the reaction CN* → C* + N* on Si-terminated C54-TiSi2(111) was studied in r2SCAN+rVV10//rev-vdW-DF2 (remark: the same calculation in rev-vdW-DF2 missed its lab check; the surface itself rearranges), where its activation barrier from the adsorbed reactant equals 1.07 eV.
H2 dissociation (H2* → 2 H*) on Ru(0001) with 1.9 preadsorbed acac ligands per nm² (1.59 nm² cell, acac: acetylacetonate) was studied in optB88-vdW//rev-vdW-DF2 (remark: the same calculation in rev-vdW-DF2 missed its lab check on clean surfaces' barriers; an adsorbed state may be short-lived), where its activation barrier from the adsorbed reactant equals 0.13 eV.
the decomposition of adsorbed SiBrN(CH3)2 to adsorbed SiN(CH3)2 and adsorbed Br on the silicon-terminated (10-11) face of hexagonal MoSi2 was studied in optB88-vdW//rev-vdW-DF2 (remark: the same calculation in rev-vdW-DF2 missed its lab check), where its activation barrier from the adsorbed reactant equals 0.49 eV.
Within optB88-vdW//rev-vdW-DF2, splitting of chemisorbed SiF2I into adsorbed SiF2 and an iodine adatom on Si-terminated WSi2(112) with the tetragonal structure (remark: the same calculation in rev-vdW-DF2 missed its lab check; the saddle has no imaginary mode on a rigid slab; the surface itself rearranges) is found to have an activation barrier from the adsorbed reactant of 0.15 eV.
cleavage of hydrogen from surface-bound CH3C(CH2)NCCH3, with CH3C(CH)NCCH3 and H both staying adsorbed, on CoSi2(111) terminated by silicon was studied in optB88-vdW//rev-vdW-DF2 (remark: the same calculation in rev-vdW-DF2 missed its lab check), where its activation barrier from the adsorbed reactant equals 0.51 eV.
the reaction AlCpI2* → AlI2* + (Cp)* on Al/Ir-terminated IrAl(110) was studied in RPBE//rev-vdW-DF2 (remark: further bonds break past the saddle), where its activation barrier from the adsorbed reactant equals 0.71 eV and its energy of the transition state relative to the gas-phase reactant equals -0.97 eV.
Within rev-vdW-DF2, Mo(NH3)I* dissociation to Mo(NH3)* and I* on the Mo/N termination of β-Mo2N(001) (remark: this method missed its lab check) is found to have an activation barrier from the adsorbed reactant of 0.03 eV.
Within r2SCAN+rVV10//rev-vdW-DF2, the reaction CH3CCH* → CH2CCH* + H* on Mo(110) (remark: the same calculation in rev-vdW-DF2 missed its lab check) is found to have an activation barrier from the adsorbed reactant of 0.70 eV and an energy of the transition state relative to the gas-phase reactant of -3.66 eV.
Within r2SCAN+rVV10//rev-vdW-DF2, the reaction COOH* → CO2* + H* on Al-terminated γ-TiAl(110) (remark: the same calculation in rev-vdW-DF2 missed its lab check; the slab's lower magnetic state isn't used) is found to have an activation barrier from the adsorbed reactant of 0.76 eV.
Within optB88-vdW//rev-vdW-DF2, the fragmentation of surface-bound IrCl(CO)2 into surface-bound IrCl(CO) and CO on the (111) face of iridium initially covered by 3.9 CO/nm² (1.03 nm² cell) (remark: the same calculation in rev-vdW-DF2 missed its lab check on clean surfaces' barriers; the barrier may be too high, as the path starts above the reactants' lowest state) is found to have an activation barrier from the adsorbed reactant of 0.48 eV, a reverse activation barrier from the separately adsorbed products of 0.57 eV and an energy of the transition state less that on the clean surface, both relative to the gas of 0.31 eV.
Within r2SCAN+rVV10//rev-vdW-DF2, the reaction CH3CH* → CH3* + CH* on Al/Rh-terminated RhAl(110) (remark: the same calculation in rev-vdW-DF2 missed its lab check) is found to have an activation barrier from the adsorbed reactant of 1.43 eV.
the dissociation of adsorbed CHNHC into adsorbed CNHC and H on Ni(111) was studied in r2SCAN+rVV10//rev-vdW-DF2 (remark: the same calculation in rev-vdW-DF2 missed its lab check), where its activation barrier from the adsorbed reactant equals 0.95 eV.